crystal; symmetry; functional; lattice parameter a [Å]; c-axis length [Å]; calculated density [g/cm3]; average nearest-neighbour interatomic distance [Å]
HgZn4Se2Te3; R3m; HSE06; 4.276; 52.66; 5.990; 2.591